Simulation summary

r2SCAN meta-GGA gives an O atom (bonded to 4 In; 2.38 Å from the defect) at an O vacancy holding two H (charge 0; as two H on metals; the missing O was bonded to 4 In; nearest metals In at 2.0 Å, In at 2.2 Å, In at 2.3 Å, In at 2.6 Å and In at 3.7 Å) in non-crystalline In2O3 (remark: such values missed their lab check; a learned potential made the glass) a quadrupole coupling C_Q of ¹⁷O of -2.98 MHz and a field-gradient asymmetry η of 0.44.
r2SCAN meta-GGA predicts that an O atom (bonded to 1 In and 2 Ga; 3.75 Å from the defect) at an O vacancy holding two H (charge +2; as one H on metal and a hydroxyl; the missing O was bonded to 2 In and 1 Ga; nearest metals Ga at 1.9 Å, In at 2.3 Å, In at 2.3 Å, Ga at 3.6 Å and In at 3.7 Å) in a-InGaO (In:Ga = 1:1) (remark: such values missed their lab check; a learned potential made the glass) has a quadrupole coupling C_Q of ¹⁷O of 5.08 MHz and a field-gradient asymmetry η of 0.39.
LAK on r2SCAN geometries gives an O atom (bonded to 3 In and 1 Ga at 1.97 to 2.40 Å) in amorphous In-Ga-Zn-O (In:Ga:Zn = 5:1:3) (quenched structure 4, no defects) (remark: such values missed their lab check; a learned potential made the glass) a quadrupole coupling C_Q of ¹⁷O of -2.42 MHz.
LAK on r2SCAN geometries predicts that an O atom (bonded to 1 Ga and 3 Zn; 2.99 Å from the defect) at an O vacancy holding one H (charge +1; as H on metal; the missing O was bonded to 2 Ga and 2 Zn; nearest metals Ga at 1.8 Å, Ga at 2.3 Å, Zn at 2.3 Å, Zn at 2.5 Å and Zn at 3.2 Å) in amorphous In-Ga-Zn-O (In:Ga:Zn = 1:3:6) (remark: such values missed their lab check; a learned potential made the glass) has a quadrupole coupling C_Q of ¹⁷O of -2.24 MHz.
r2SCAN meta-GGA gives an O atom (bonded to 1 In and 2 Ga; 2.55 Å from the defect) at an O vacancy holding one H (charge -1; as H on metal; the missing O was bonded to 1 In, 1 Ga and 1 Zn; nearest metals Zn at 1.5 Å, Ga at 1.6 Å, In at 2.4 Å, Ga at 3.1 Å and Zn at 3.3 Å) in amorphous In-Ga-Zn-O (In:Ga:Zn = 1:3:2) (remark: such values missed their lab check; a learned potential made the glass; the structure isn't a minimum in HSE06; metals trap two of the electrons, and in HSE06 such forms are almost never as stable as charge +1) a quadrupole coupling C_Q of ¹⁷O of 5.37 MHz and a field-gradient asymmetry η of 0.68.
r2SCAN with semicore states predicts that an O atom (bonded to 3 In and 1 Ga at 2.13 to 2.23 Å) in a-InGaO (In:Ga = 2:1) (quenched structure 2, no defects) (remark: such values missed their lab check; a learned potential made the glass) has a quadrupole coupling C_Q of ¹⁷O of 2.71 MHz.
HSE06 on r2SCAN geometries predicts that an O atom (bonded to 1 In, 1 Ga and 1 Zn at 1.80 to 2.13 Å) in amorphous In-Ga-Zn-O (In:Ga:Zn = 4:1:1) (quenched structure 1, no defects) (remark: such values missed their lab check; a learned potential made the glass) has a quadrupole coupling C_Q of ¹⁷O of 4.88 MHz.
HSE06 on r2SCAN geometries predicts that an O atom (bonded to 2 In and 2 Zn; 3.82 Å from the defect) at interstitial H (charge +1; as a hydroxyl; nearest metals Ga at 2.5 Å, In at 2.7 Å, Zn at 3.0 Å, In at 3.2 Å and Ga at 3.6 Å) in amorphous InGaZnO4 quenched at 270 K/ps (remark: such values missed their lab check; a learned potential made the glass) has a quadrupole coupling C_Q of ¹⁷O of -1.30 MHz.